formula; space group; system; method; remark; result
CoSi₂ (cobalt disilicide); Fm3̄m; Ta substitutional on Si (Ta_Si), chemical potentials bounded by the elemental phases or spontaneous vacancy formation, competing compounds not considered; r²SCAN; not checked against measurements; "heat of solution of bulk tantalum at the Co-rich limit -0.04 eV; heat of solution of bulk tantalum at the Si-rich limit 0.58 eV"
an isolated pair of neutral Fe and Cd atoms; -; lowest electronic state found, classical scattering by the repulsive part of the potential, by centre-of-mass energy; scalar-relativistic MP2; "not checked against measurements; less sure, as one determinant describes the pair poorly; far from CCSD(T), as second order isn't enough"; "momentum-transfer cross section at 100 eV 4.26 Å²; momentum-transfer cross section at 300 eV 2.61 Å²; momentum-transfer cross section at 1000 eV 1.41 Å²; momentum-transfer cross section at 3000 eV 0.764 Å²"
reaction Ru(C2H5)Cp(CO)2(g) + 2 CH3OH(g) → Ru(s) + 7/2 C2H4(g) + 2 HCHO(g) + 2 CO(g); -; -; RPBE//rev-vdW-DF2; this method missed its lab check, putting depositions too far uphill; "reaction energy (electronic) 3.98 eV; free energy change of the reaction at 200 °C, 1 bar of each gas 0.19 eV; free energy change of the reaction at 300 °C, 1 bar of each gas -0.50 eV; free energy change of the reaction at 400 °C, 1 bar of each gas -1.17 eV"
wz-AlN:Mg,Si with 16.7% Mg and 16.7% Si as percentages of all cation sites; -; (0001)-oriented film at +3% biaxial strain, single Al₃₂Mg₈Si₈N₄₈ special quasirandom structure, monodomain; PBEsol; not checked against measurements; "C11 297 GPa; C12 91 GPa; C13 102 GPa; C33 238 GPa; C44 113 GPa"
gaseous AlMe(OtBu); -; name: (tert-butoxo)(methyl)aluminium; binary-encounter-Bethe (BEB) theory on Hartree-Fock orbitals with an ωB97M-V threshold; not checked against measurements; "peak electron-impact TICS 18.0 Å²; energy of the electron-impact ionisation cross-section maximum 74 eV"
amorphous Si₃N₄ with 4.3 NH₂ and 4.3 NH per 100 Å² of surface; -; "reaction [C6H4N3]* + HfCl4 → Cl* + [C6H4N3]HfCl3 at a full inhibitor layer of benzotriazole (bound by benzotriazole + NH2* → C6H4N3* + NH3; 3.4 per nm²), A = 1.16 nm² per cell"; r²SCAN+rVV10; "one patch of a glass that a learned potential made; the slab has a lower form"; "Hf–N distance of the forming or breaking bond in the activated complex 2.41 Å; Cl–Si distance of the forming or breaking bond in the activated complex 2.30 Å; Hf–Cl distance of the forming or breaking bond in the activated complex 2.62 Å; N–Si distance of the forming or breaking bond in the activated complex 2.52 Å"
SiOCH, modeled as methylated amorphous SiO₂ with 2.8 Si-CH₃ and 1.4 OH per nm²; -; SiHCl3 adsorbed, A = 1.45 nm² per cell; ωB97M-V//r²SCAN+rVV10; "not checked against measurements; one patch of a glass that a learned potential made; the slab may have a lower form"; non-dissociative adsorption energy (negative if bound) -0.54 eV
Si(100)-(2×1), with one H on each dimer atom; -; reaction Si-H* + RuCpEt(CO)2 → Si-Et* + RuH(C5H5)(CO)2 (RuCpEt(CO)2 = dicarbonyl(cyclopentadienyl)(ethyl)ruthenium), 1.18 nm² cell, gas at 10 Pa; transition-state theory on rev-vdW-DF2//r²SCAN+rVV10; "this method missed its lab check on sticking probabilities; a lower path may exist; with estimated vibrations"; log10 of the forward rate constant from the adsorbed state (s⁻¹) at 250 °C -5.9